DFT results

| Compound | Space group | Theory | Remark | Energy of formation [eV per atom] | lab value |
|---|---|---|---|---|---|
| GeSb2Te4 | R3m, #160 | optB88-vdW | - | -0.1 | GeSb2Te4 (layered tetradymite-like, R-3m): formation enthalpy -79.14 kJ/mol (298 K, silver-saturated, extrapolated from 455-505 K, EMF of galvanic cells) |
| 2H-SiGe | - | r2SCAN+rVV10 | - | 0.0 | - |
| Sc2InGaSe6 | R3 | MACE-MPA-0 (machine-learned potential) | - | -1.0 | - |
| ZrTi2Nb2N5 | R3m | LAK | doubtful: it includes the strain energy of another functional's geometry | -1.4 | - |
| intermetallic EuLa3Pt2Al14 | Imm2, #44 | PBE+U | - | -0.6 | - |
| AgLi3H8N4 | I-4, #82 | vdW-DF-C09 | doubtful: it includes the strain energy of another functional's geometry | -0.5 | - |
| GeGa4Te7 | P-3m1, #164 | PBE+D3 | doubtful: it includes the strain energy of another functional's geometry | -0.2 | - |
| Li4H3O3Cl | P21/m, #11 | LAK | doubtful: it includes the strain energy of another functional's geometry | -1.8 | - |
| ZrSiO4 | Cmmm | DFT-r2SCAN | - | -3.1 | ZrSiO4 (phase not stated): formation enthalpy -2033.4 kJ/mol (298 K) |
| CdAu2Sn | F-43m | DFT-PBEsol | - | 0.0 | - |
| BiNb2SbS4 | P-3m1, #164 | WC | doubtful: it includes the strain energy of another functional's geometry | -1.0 | - |
| MgSiO3 | Pbcn, #60 | DFT-PBE | - | -2.8 | formation enthalpy -1544 kJ/mol (Pbcn, 298 K) |
| Ba2ScNbO6 (barium scandium niobium oxide) | P4/mmm, #123 | rSCAN | - | -3.4 | - |
| Ta3NbC4 (tantalum niobium carbide) | I4/mmm, #139 | PET-MAD-S 1.6 (machine-learned potential) | - | -0.7 | - |
| Mg3Se2Te | P-3m1, #164 | DFT-PBEsol | - | -1.1 | - |
| ZnAlPS | R3m | PET-OMAD-S (machine-learned potential) | - | -0.7 | - |
| LuTe2 (lutetium telluride) | P4/nmm, #129 | SevenNet-l3i5 (machine-learned potential) | - | -1.0 | - |
| RuNi3Si4 (ruthenium nickel silicide) | Pm, #6 | DFT-PBE | doubtful: it includes the strain energy of another functional's geometry | -0.5 | - |
| intermetallic AgInSn | F-43m, #216 | DFT-PBEsol | - | 0.1 | - |
| Co2GeSi | P4/mmm, #123 | DFT-PBEsol | - | -0.3 | - |
| LuAlO3 (lutetium aluminum oxide) | Cm, #8 | DFT-PBE | - | -3.2 | - |
| CdCuO2 | P4/mmm | rev-vdW-DF2 | - | -0.8 | - |
| MgLa2TiO6 (magnesium lanthanum titanium oxide) | R-3, #148 | MACE-MPA-0 (machine-learned potential) | - | -3.4 | - |
| SnGeSi | P3m1, #156 | DFT-PBEsol | - | 0.1 | - |